{"compound": "tetragonal ThMn2Al2", "space_group": "I4/mmm, tetragonal", "method": "r2SCAN", "maximum local magnetic moment [μ_B]": 3.72, "μ_0M_s [T]": 0.00, "absolute value of the spin polarization at EF [%]": 0.0, "min(E_non-FM) − EFM [meV per magnetic atom]": -182}
{"compound": "hexagonal NiNb3S6", "space_group": "P6322, hexagonal", "method": "r2SCAN", "maximum local magnetic moment [μ_B]": 1.20, "μ_0M_s [T]": 0.00, "absolute value of the spin polarization at EF [%]": 0.0, "min(E_non-FM) − EFM [meV per magnetic atom]": -14}
{"compound": "double perovskite La2FeCrO6", "space_group": "R-3, rhombohedral", "method": "r2SCAN+U", "maximum local magnetic moment [μ_B]": 3.97, "μ_0M_s [T]": 0.19, "min(E_non-FM) − EFM [meV per magnetic atom]": -22}
{"compound": "monoclinic MgCr3HfN5", "space_group": "Cm, monoclinic", "method": "r2SCAN", "maximum local magnetic moment [μ_B]": 2.37, "μ_0M_s [T]": 0.36, "min(E_non-FM) − EFM [meV per magnetic atom]": -153}
{"compound": "tetragonal Ta7Fe4Si2C7", "space_group": "I4/mmm, tetragonal", "method": "r2SCAN", "remark": "the magnetic order is undecided", "maximum local magnetic moment [μ_B]": 2.62, "μ_0M_s [T]": 0.42, "absolute value of the spin polarization at EF [%]": 6, "min(E_non-FM) − EFM [meV per magnetic atom]": 2}
{"compound": "RuReO6", "space_group": "R-3", "method": "r2SCAN", "maximum local magnetic moment [μ_B]": 0.99, "μ_0M_s [T]": 0.00, "absolute value of the spin polarization at EF [%]": 0.0, "min(E_non-FM) − EFM [meV per magnetic atom]": -132}
{"compound": "orthorhombic Sr3Mn2Cu2As4", "space_group": "Immm, orthorhombic", "method": "r2SCAN", "maximum local magnetic moment [μ_B]": 3.90, "μ_0M_s [T]": 0.00, "absolute value of the spin polarization at EF [%]": 0.0, "min(E_non-FM) − EFM [meV per magnetic atom]": -283}
{"compound": "monoclinic Sr2CoO3", "space_group": "C2/m, monoclinic", "method": "r2SCAN+U", "maximum local magnetic moment [μ_B]": 2.45, "μ_0M_s [T]": 0.00, "min(E_non-FM) − EFM [meV per magnetic atom]": -77}
{"compound": "rhombohedral Cu2O3", "space_group": "R-3c, rhombohedral", "method": "PBE", "maximum local magnetic moment [μ_B]": 0.34, "μ_0M_s [T]": 0.00, "absolute value of the spin polarization at EF [%]": 0.0, "min(E_non-FM) − EFM [meV per magnetic atom]": -2}
{"compound": "Li7CuO5(O2)3", "space_group": "Cm", "method": "PBE", "maximum local magnetic moment [μ_B]": 0.33, "μ_0M_s [T]": 0.06, "absolute value of the spin polarization at EF [%]": 27, "min(E_non-FM) − EFM [meV per magnetic atom]": 0.0}
{"compound": "Mn2OSe", "space_group": "Pna21", "method": "r2SCAN", "maximum local magnetic moment [μ_B]": 3.86, "μ_0M_s [T]": 0.00, "min(E_non-FM) − EFM [meV per magnetic atom]": -202}
{"compound": "Gd2Ti2O7 pyrochlore", "method": "r2SCAN+U", "maximum local magnetic moment [μ_B]": 6.82, "μ_0M_s [T]": 0.00, "min(E_non-FM) − EFM [meV per magnetic atom]": -3, "measured": "ordered moment = 7 μB (pyrochlore, polycrystal, for Gd, 0.8 K, on the ordered three quarters of Gd spins, intermediate phase, 160Gd-enriched, polarised neutron diffraction)"}